Calculated properties

r²SCAN+rVV10 run on (001)-oriented ferroelectric KNbO3 film (P4mm) sandwiched between short-circuited ruthenium-terminated RuAl(001) electrodes, monodomain ferroelectric of 17 cation planes with KO terminations, CsCl-type RuAl epitaxially strained to it, atomically sharp interfaces (remark: the same calculation in HSE06 missed its lab check; the electrode is strained by up to 5.8%; sensitive to the k-mesh; carriers spilled into the film in r2SCAN+rVV10, so barriers and fields reflect a pinned band edge, not the interface) finished: electron barrier (interface that the polarization points away from) = 0.10 eV, electron barrier (interface that the polarization points toward) = -0.34 eV, hole barrier (interface that the polarization points away from) = 1.88 eV, hole barrier (interface that the polarization points toward) = 2.32 eV
r²SCAN+rVV10 run on CoCp(CO)2 adsorbed on bare Si0.5Ge0.5(100), with buckled dimers (p(2×2)), adsorbed as the whole molecule, 0.82 per square nanometre (remark: partly dissociated, with a bond stretched by over 18%; one random arrangement of the alloy) finished: shortest bond from adsorbate Co to surface Ge = 2.36 Å, shortest bond from adsorbate C to surface Si = 1.99 Å, largest change in Co-C bond length on adsorption = 0.330 Å, largest change in C-O bond length on adsorption = 0.040 Å, largest change in C-C bond length on adsorption = 0.028 Å
r²SCAN+rVV10 run on otherwise H-passivated Si(001)-2×1 surface with rebonded SB steps, reaction SiH2(g) → SiH2* (addition to dangling bonds; the Si atom bridges the two sites) at two neighbouring rebonded atoms at a step's foot (bare Si and bare Si), 4.73 nm² supercell finished: length of the new Si-Si bond in the product (shorter of two) = 2.41 Å, length of the new Si-Si bond in the product (longer of two) = 2.41 Å
CCSD(T)//ωB97X-D3(BJ) run on gas-phase DEA reaction WCl3Br + e⁻ → WCl3⁻ + Br (remark: not checked against measurements) finished: thermochemical threshold energy at 0 K = 1.28 eV
optB88-vdW//rev-vdW-DF2 run on reaction RuO(Cp)* → Ru(Cp)* + O* on Ru(10-15) (remark: the same calculation in rev-vdW-DF2 missed its lab check) finished: activation barrier from the adsorbed reactant = 0.12 eV
r²SCAN run on ZnO (P63mc) with Hf on 6.25% of the Zn sites (2.6×10²¹ cm⁻³), periodic array of neutral dopants, at the undoped r2SCAN lattice, no spin-orbit coupling (remark: not checked against measurements) finished: band velocity relative to the undoped band's (corrected for the array's band folding, at the Fermi surface) = 0.98, spectral weight kept by the unfolded band (at the Fermi surface) = 92 %, share of the band on Hf (at the Fermi surface) = 3.5 %, share of the band on the replaced atom before doping (at the Fermi surface) = 2.5 %
rev-vdW-DF2 run on H2O adsorbed on Mo(110) precovered with 10.7 O per nm², 1.12 nm² cell (remark: the layer rearranges into a lower form than its reference) finished: shortest bond from adsorbate O to surface Mo = 2.39 Å, longest O-H bond length within the adsorbate = 0.99 Å
r²SCAN+rVV10 run on organosilicate glass (SiCOH) with one methyl group to three Si (modelled as Si30C10O55H30), one Ne atom, at one cell's lowest site, centred 2.57 Å from the nearest atom of the undisturbed glass, closest contact Ne to H 2.65 Å (remark: not checked against measurements; the glass is a bond-switching model) finished: solution energy (from the free gas, negative if bound) = -0.14 eV, zero-point correction to the solution energy = 0.01 eV
LAK on r²SCAN geometries run on amorphous form of In2O3, In atom (bonded to 7 O; to 6 O without the defect; 3.34 Å from the defect) at an O vacancy holding two H (charge 0; as two H on metals; the missing O was bonded to 4 In; nearest metals In at 2.1 Å, In at 2.4 Å, In at 2.7 Å, In at 2.8 Å and In at 3.5 Å) (remark: such values missed their lab check, which had only other elements; a learned potential made the glass; includes a lasting rearrangement of the glass) finished: quadrupole coupling C_Q of ¹¹⁵In = -232 MHz
r²SCAN run on In- and Ta-codoped o-ZrO2 (Pca2₁), In at 12.5% and Ta at 12.5% of the cation sublattice, fully relaxed Zr24In4Ta4O64 supercell, one special quasi-random structure (remark: not checked against measurements) finished: lattice constant a = 5.289 Å, lattice constant b = 5.053 Å, lattice constant c = 5.093 Å
rev-vdW-DF2 run on MoNI3* dissociation to MoI3* and N* on β-Mo2N(001) (Mo/N termination) (remark: this method puts whole depositions too far uphill; the program warned about an electronic state) finished: reaction energy (each species adsorbed separately) = 0.56 eV
ωB97M-V//ωB97X-D3(BJ) run on the reactant complex of the gas-phase ligand exchange Ru(C2H5)Cp(CO)2 + AlCl3 → Ru(C2H5)Cl(CO)2 + AlCpCl2, singlet (remark: not checked against measurements) finished: enthalpy at 298 K relative to the separated reactants = -58.7 kJ/mol